## Mg at the Σ9 (221)[1-10] symmetric tilt grain boundary in fcc Ir, substituting for Ir 2.4 Å from the boundary plane, one solute atom per 0.89 nm²
r²SCAN results
remark: this method missed its lab check
E$_{seg}$ relative to a substitutional site in bulk Ir (negative if bound): -0.02 eV

## Si at the Ir(111)/N-terminated wurtzite AlN(000-1) coincidence interface, most stable interstitial site, one solute atom per 0.77 nm², matched at 4:3 surface cells, rotated by 30°, AlN strained by 1% and 1%
r²SCAN results
remark: not checked against measurements; an idealized interface, with no sites tried inside the AlN
E$_{seg}$ relative to a substitutional site in bulk Ir (negative if bound): -1.15 eV